## bare cubic TaN(100), distorted, surface Ta atom (bonded to 5 N, and to C of the adsorbate; 0.6 Å below the adsorbate-free surface's top heavy atom; one of 2 alike) beside intact adsorbed thiophene, coverage 0.65 per nm²
PBEsol ΔSCF on r2SCAN+rVV10 geometries results
remark: its lab check passed, but had no case like this; the thin slab distorts; the surface is metastable, as it has a lower form; the slab is probably too thin, so it may be 0.4 eV off
Ta 4f7/2 relative binding energy (substrate line set to zero): -0.23 eV